When Al3Ga5P4As4 [P-1] is calculated with PBEsol (remark: doubtful: the cell and its end members may not have kept one structure), the Al2PAs–Ga2PAs mixing energy (C2/m endmembers as reference) is 14.32 meV per atom.